compound & symmetry & system & functional & result \\
\hline
TaSbO5 & P2/m, #10 & under biaxial strain of -1.2% in the (001) plane & PET-MAD-S 1.6 (machine-learned potential) & atomic volume 12 Å³ per atom \\
CrPtTe4 & P2/m, #10 & at 4 GPa & DFT (LDA) & D(E) averaged from about 0.2 eV below to about 0.2 eV above EF 0.383 states/eV per atom; spin polarisation in the vicinity of the Fermi level 16.71 %; largest single-site spin moment (m_max) 2.663 μ_B \\